Crystal & Symmetry & System & Method & Mean distance from O to 2 Ge neighbours (for the defect's O, 64-site cell, one k-point) [Å] \\
\hline
diamond-cubic germanium & Fd-3m, cubic & arsenic at a substitutional site adjacent to oxygen at an interstitial site, C1-symmetric configuration, charge +1, at the experimental lattice & RPBE & 1.798 \\